Sc3AlO6 (R-3)
functional: an optimally tuned hybrid (PBE-based)
offset of the lowest direct gap above the band gap, calculated with the optimally tuned hybrid: 0.04 eV
tuned percentage of short-range HF exchange: 28.4 %
mean-square spread of the Wannier orbital chosen for optimal tuning: 1.03 Å²

Ba₃O₉Te₂ (P6₃/mmc)
functional: an optimally tuned hybrid (PBE-based, with a spin-orbit correction)
offset of the lowest direct gap above the band gap, calculated with the optimally tuned hybrid: 0.00 eV